Formula, System, Method, Remark, Quadrupole coupling C_Q of ¹⁷O [MHz]
underdense amorphous InGaZnO4 of density 5.24 g/cm³, "O atom (bonded to 2 Ga and 1 Zn at 1.86 to 2.02 Å), pristine structure from quench run 4", r2SCAN with semicore states, such values missed their lab check; a learned potential made the glass, 5.00